First-principles data

Formula; Symmetry; System; Functional; Remark; Result
bare (101̄0) face of GaN; -; "C atom (in C6H16NSi; bonded to H, 2 C and N; one of 2 alike) of reacted SiH3(NiPr2) (split into C6H16NSi (on Ga and N) and H (on Ga)), adsorption density 1.01 nm⁻²"; PBEsol ΔSCF on r2SCAN+rVV10 geometries; "its lab check passed, but had no case like this; other products may be lower"; binding energy E_b of the carbon 1s level with respect to the vacuum level of the surface without adsorbates (calibrated to one measured line) 291.46 eV
4H-SiC; P6₃mc; Ir on the Si site, 4H polytype, charge -1, spin 1, on the hexagonal site of Si, about Cs symmetry, nucleus: C with 3 Si at 1.84 to 1.85 Å and 1 Ir at 2.04 Å, 2.04 Å from the atom with the most spin; HSE06; the ground state is unsure; "isotropic HFCC for ¹³C 4.61 MHz; ¹³C anisotropic hyperfine parameter b (A∥ = a + 2b) 5.30 MHz; N↑ − N↓ in the atom's Voronoi cell 0.156 electrons; atomic s spin population ρ_s (PAW sphere) 0.003 electrons; integrated p spin density inside the atomic PAW sphere 0.062 electrons"